1. CdSb2 (P-3m1), (0001) surface plane, 21.9 Å film: HSE06 (remark: doubtful: it includes the strain energy of another functional's geometry) surface energy 0.89 J/m2
2. Ca3Lu4O9 (R3), S dopant on an O site (S_O) (site 3 of 3), 11.1% S: DD-RSH-CAM+SOC calculated widest gap near the Fermi level 5.967 eV, calculated gap between filled and empty levels 5.967 eV
3. Ag7Al (P-1), neutral B at an interstitial site (B_i), 24-atom cell: r2SCAN+D3(BJ) density of states within about 0.4 eV of the Fermi level 0.243 states/eV per atom
4. Cd3ZnSe3Te (R3m), neutral vacant Te site (Va_Te), 32-atom cell: HSE06 mean outward shift of the defect site's first shell of neighbours -0.378 Å, largest shift of a host atom 0.703 Å
5. MgVO3 (Cmcm): DD-r2SCANH calculated widest gap near the Fermi level 5.618 eV, calculated gap between filled and empty levels 5.618 eV, largest spin moment on one atom 0.804 μB
6. Ga2Se3S2 (Cm): PET-MAD-S 1.6 (machine-learned potential) elastic Debye temperature 250.0 K
7. RbKPb2I6 (R3), neutral K interstitial, 30-atom cell, from the pure elements: r²SCAN formation energy -0.76 eV
8. TaSi7C8 (R3m), N substituting for C (site 7 of 8), 12.5% N: r²SCAN (remark: doubtful: the result may have an error that comes from the set-up or the analysis) mean distance from the doped site to its 4 nearest neighbours 2.112 Å
9. Ir2Co, (110) film, about 9 Å thick ({100} on the underlying cubic axes), with Ni for the outermost Co: PBEsol density of states within about 0.2 eV of the Fermi level 1.230 states/eV per atom, spin polarisation near the Fermi level -5.19 %, largest spin moment on one atom 1.157 μB
10. FeIr2Pd (R-3m), (11-20) surface, 5.4 Å film: SevenNet-l3i5 (machine-learned potential) surface energy 1.94 J/m2
11. TiNbMo2N4 (P-6m2): PBEsol lattice constant a 2.858 Å, lattice constant c 11.23 Å
12. scandium(II) oxide (R-3m), (11-20) surface plane, 6.6 Å film: r²SCAN work function 2.63 eV